rhombohedral MgTaN<sub>2</sub> [#166] | r2SCAN meta-GGA | length of lattice vector a: 3.044 Å | lattice constant c: 15.50 Å | volumetric mass density: 9.340 g/cm3 | avg. NN distance r<sub>NN</sub>: 2.171 Å | Ta–neighbour distance averaged over the 6 closest atoms: 2.162 Å
monoclinic Zn<sub>3</sub>CdO<sub>2</sub>S<sub>2</sub> [#5] | r2SCAN+D3(BJ) | conduction-band effective mass: 0.17 m_e